Calculated properties

* Cd1 Cr2 Te4 (Fd3̄m, #227): HSE03 largest spin moment on one atom 3.278 μB
* Cd2 S2 Te1 Zn1 (P3m1, #156): PBEsol bulk modulus 54 GPa
* Hg4STe3 (P3m1): r2SCAN volume 33.2 Å³/atom
* MnCu4S5 (I-4): PBEsol density of states within about 0.2 eV of the Fermi level 0.435 states/eV per atom, spin polarisation near the Fermi level 41.68 %, largest spin moment on one atom 1.563 μB
* La1 Ni1 Rh1 Sb1 Sn1 (P4/nmm, #129): HSE06 density of states within about 0.2 eV of the Fermi level 0.350 states/eV per atom
* Fe3NiS6 (R-3): PBEsol theoretical band gap 0.00 eV
* ordered In₀.₅Al₀.₅Ni (P4/mmm, #123): HSE06 theoretical band gap 0.00 eV
* Al5 As3 In2 P4 (R3m, #160): PBEsol mean electron effective mass 0.34 m_e
* Cs1 I1 O6 Pd1 (P312, #149): DD-r2SCANH theoretical smallest direct gap 4.009 eV
* PtS2 (R-3m), at 2 GPa: HSE06+D3 lattice constant a 3.491 Å, lattice constant c 17.53 Å, density 6.978 g/cm³, mean distance to the nearest neighbour 2.361 Å, shortest distance from Pt to its first shell of neighbours 2.361 Å, longest distance from Pt to its first shell of neighbours 2.361 Å; vs observed: PtS2 (hexagonal, P-3m1) at ambient pressure: density = 7.66 g/cm³ (powder)
* Pd1 Se1 Te1 (Pmn2₁, #31): PBEsol bulk modulus 93 GPa
* Cs2PdF6 (Fm-3m): PBEsol mean electron effective mass 3.13 m_e
* Ge1 Ni3 Pd2 Si3 (Amm2, #38), shear strain of +2.4% between the [010] and [100] directions: PBEsol energy relative to the unstrained cell 1.413 meV/atom, shear stress 1.422 GPa
* carbon dioxide (P4₂/mnm, #136): rVV10 mean electron effective mass 0.71 m_e
* Ge1 Ir1 Ta1 (P4̄2m, #111): HSE06 density of states within about 0.4 eV of the Fermi level 0.077 states/eV per atom
* PdCd (Pm-3m): HSE06 (remark: doubtful) mean Fermi velocity 8.846 10⁵ m/s